First-principles data

zirconium disilicide (Cmcm), fluorine at an interstitial site, energetically preferred site, F with 1 Si and 1 Zr neighbors, HF as the F source, H2 released; DFT (r2SCAN) (remark: not checked against measurements); E_sol (no ZPE): 1.90 eV; dissolution energy including zero-point vibrational energy: 1.85 eV
amorphous-phase As2Se3, one triplet O2 molecule, most favorable site in one cell, center to nearest glass atom 2.79 Å before insertion, shortest contact after insertion 2.81 Å for O–As; r²SCAN on r²SCAN+rVV10 geometries (remark: not checked against measurements; a learned potential made the glass; the search can miss sites where the gas takes an electron or reacts); solution energy E_sol (gas-phase reference, negative = bound): 0.12 eV
titanium monosilicide (Pnma), P bound to the Ti vacancy, P coordinated by 2 Si and 6 Ti, one Si displaced from its own site onto the Ti sublattice, vacancy formation energy included, P referenced to P2 gas and removed Ti to elemental Ti; PBEsol on rescaled r²SCAN geometries (remark: not checked against measurements); E_sol (no ZPE): 2.02 eV; dissolution energy with r2SCAN zero-point correction: 2.05 eV
rhodium aluminide (Pm-3m), iridium on the rhodium site; PBEsol on r²SCAN geometries (remark: not checked against measurements); defect formation energy of dissolved Ir, chemical potentials fixed by bulk Ir and bulk Rh: 0.31 eV
K atom inserted into amorphous TeO2, defect charge +1, EF at mid-gap, mean over cells (lowest-energy site in each); DFT (r2SCAN) (remark: not checked against measurements; a learned potential made the glass); solution energy relative to bulk K: -2.33 eV; incorporation energy relative to an isolated K atom: -3.18 eV
excess Be atom dissolved in fluorosilicate glass (SiOF) at 7% F, total cell charge 0, mean over cells of the lowest-energy site; DFT (r2SCAN) (remark: not checked against measurements; the glass is a bond-switching model); solution energy relative to bulk Be: 0.63 eV; incorporation energy relative to an isolated Be atom: -3.17 eV
titanium silicon carbide (P63/mmc), sodium on the titanium site, energetically preferred site among the inequivalent ones; optB86b-vdW on r²SCAN geometries (remark: not checked against measurements); defect formation energy of dissolved Na, chemical potentials fixed by bulk Na and bulk Ti: 4.68 eV
OsAl (Pm-3m), platinum on the aluminum site, Δμi ≤ 0 and vacancy E_f ≥ 0 as the only bounds on the rich limits, no limits from other compounds; PBEsol on r²SCAN geometries (remark: not checked against measurements); solution energy of Pt under Os-rich conditions, relative to bulk Pt: 0.95 eV; solution energy of Pt under Al-rich conditions, relative to bulk Pt: 1.65 eV
low-density amorphous SiO2, one NO molecule, most favorable site in one cell, center to nearest glass atom 3.03 Å before insertion, shortest contact after insertion 2.90 Å for N–O; PBE0-D3(BJ) on r²SCAN+rVV10 geometries (remark: not checked against measurements; the glass is a bond-switching model; the search can miss sites where the gas takes an electron or reacts); solution energy E_sol (gas-phase reference, negative = bound): -0.25 eV
Ni2Si (Pnma), S trapped at a vacancy of Si, S next to 9 Ni, including the vacancy's formation, S taken from H2S with release of H2, removed Si referred to the pure element; RPBE on rescaled r²SCAN geometries (remark: not checked against measurements); E_sol (no ZPE): 2.28 eV; dissolution energy with r2SCAN zero-point correction: 2.20 eV
amorphous-phase LaAlO3, one N2 molecule, most favorable site in one cell, center to nearest glass atom 2.39 Å before insertion, shortest contact after insertion 2.25 Å for N–Al; rev-vdW-DF2 on r²SCAN+rVV10 geometries (remark: not checked against measurements; a learned potential made the glass; bonds of the glass change); solution energy E_sol (gas-phase reference, negative = bound): 0.62 eV
tungsten (Pm-3n), bound vacancy–chlorine pair, most stable inequivalent W site, Cl coordinated by 8 W, vacancy formation included, μ_Cl from Cl2 gas; DFT (r2SCAN) (remark: not checked against measurements); E_sol (no ZPE): 4.56 eV; dissolution energy including zero-point vibrational energy: 4.58 eV
Ir atom inserted into amorphous GeO2, defect charge +3, EF at mid-gap, mean over cells (lowest-energy site in each); PBEsol on r²SCAN geometries (remark: not checked against measurements; a learned potential made the glass); solution energy relative to bulk Ir: 5.01 eV; incorporation energy relative to an isolated Ir atom: -3.36 eV
hafnium diboride (P6/mmm), aluminum on the hafnium site; RPBE on r²SCAN geometries (remark: not checked against measurements; may not be converged with the cell's size); defect formation energy of dissolved Al, chemical potentials fixed by bulk Al and bulk Hf: 3.39 eV
diniobium nitride (P-31m), bismuth on the niobium site; PBEsol on r²SCAN geometries (remark: not checked against measurements); defect formation energy of dissolved Bi, chemical potentials fixed by bulk Bi and bulk Nb: 4.69 eV
Ti2CN (I41/amd), iridium on the carbon site, ordered alloy; RPBE on r²SCAN geometries (remark: not checked against measurements); defect formation energy of dissolved Ir, carbon chemical potential from diamond, Ir from its bulk: 5.66 eV
titanium carbide (Fm-3m), antimony on the carbon site; RPBE on r²SCAN geometries (remark: not checked against measurements); defect formation energy of dissolved Sb, carbon chemical potential from diamond, Sb from its bulk: 6.32 eV
Rh atom inserted into amorphous Y2Si2O7, total cell charge 0, mean over cells of the lowest-energy site; r²SCAN+rVV10 on r²SCAN geometries (remark: not checked against measurements; a learned potential made the glass); solution energy relative to bulk Rh: 2.97 eV; incorporation energy relative to an isolated Rh atom: -2.81 eV
ditantalum nitride (P-31m), yttrium on the tantalum site, Δμi ≤ 0 and vacancy E_f ≥ 0 as the only bounds on the rich limits, no limits from other compounds; DFT (r2SCAN) (remark: not checked against measurements); solution energy of Y under Ta-rich conditions, relative to bulk Y: 0.51 eV; solution energy of Y under N-rich conditions, relative to bulk Y: -1.03 eV
tantalum hemicarbide (P-3m1), B bound to the Ta vacancy, B neighbouring 1 C and 4 Ta, vacancy creation included, B from B2H6 precursor giving off H2, Ta removed to its elemental phase; DFT (r2SCAN) (remark: not checked against measurements); E_sol (no ZPE): 4.43 eV; dissolution energy including zero-point vibrational energy: 4.07 eV
niobium diboride (P6/mmm), beryllium at an interstitial site; PBEsol on r²SCAN geometries (remark: not checked against measurements; it pushes an atom of B off its site); solution energy of Be relative to bulk Be: 5.19 eV
Ni2Al3 (P-3m1), Fe on Ni's site, rich limits set by the pure elements or spontaneous vacancies, ignoring other compounds; DFT (r2SCAN) (remark: not checked against measurements); solution energy of Fe under Ni-rich conditions, relative to bulk Fe: 1.60 eV; solution energy of Fe under Al-rich conditions, relative to bulk Fe: 0.00 eV
molybdenum monocarbide (P-6m2), magnesium on the molybdenum site, Δμi ≤ 0 and vacancy E_f ≥ 0 as the only bounds on the rich limits, no limits from other compounds; optB86b-vdW on r²SCAN geometries (remark: not checked against measurements); solution energy of Mg under Mo-rich conditions, relative to bulk Mg: 3.51 eV; solution energy of Mg under C-rich conditions, relative to bulk Mg: 3.06 eV
titanium disilicide (Cmcm), manganese at an interstitial site; PBEsol on r²SCAN geometries (remark: not checked against measurements); solution energy of Mn relative to bulk Mn: 0.72 eV